Be2SnGeAs4 (space group I-4), Si substituting for Ge, 1 in 4 / GGA-PBEsol / calculated largest E_g near the Fermi energy: 0.599 eV / calculated HOMO-LUMO energy gap ΔE_HL: 0.599 eV
cinnabar-type HgSe (space group P3221), Sc substituting for Hg, 1 in 12 / HLE16 / calculated largest E_g near the Fermi energy: 0.449 eV / calculated HOMO-LUMO energy gap ΔE_HL: 0.000 eV [measured: undoped HgSe (F-43m): band gap = 0.0 eV (zero-gap material)]
tugtupite (Na4BeAlSi4O12Cl) / HSE / calculated largest E_g near the Fermi energy: 6.404 eV / calculated HOMO-LUMO energy gap ΔE_HL: 6.404 eV
Se2S (space group C2), Te_S center, 1 out of 18 / HSE06+D3(BJ) / calculated largest E_g near the Fermi energy: 1.964 eV / calculated HOMO-LUMO energy gap ΔE_HL: 1.964 eV
BaGe2 (space group Pnma), Si substituting for Ge (site 1 of 3), 1 in 32 / GGA-PBEsol / calculated largest E_g near the Fermi energy: 0.396 eV / calculated HOMO-LUMO energy gap ΔE_HL: 0.396 eV [measured: undoped BaGe2 (orthorhombic, Pnma): band gap = 1.0 eV]
RbCdIrCl6 (space group P312), neutral Vac_Cl center, supercell size: 27 atoms / r²SCAN / calculated largest E_g near the Fermi energy: 1.730 eV / calculated HOMO-LUMO energy gap ΔE_HL: 1.730 eV
Ca2SnGeSe4 (space group P2/m), neutral Vac_Se center (next to 3 Ca, 2 Ge and 1 Sn), supercell size: 32 atoms / r²SCAN / calculated largest E_g near the Fermi energy: 0.861 eV / calculated HOMO-LUMO energy gap ΔE_HL: 0.861 eV
Cd2Hg2SSe3 (space group R3m), neutral Se vacancy (next to 1 Cd and 3 Hg), 32-atom cell / PBE0 / calculated largest E_g near the Fermi energy: 1.465 eV / calculated HOMO-LUMO energy gap ΔE_HL: 1.465 eV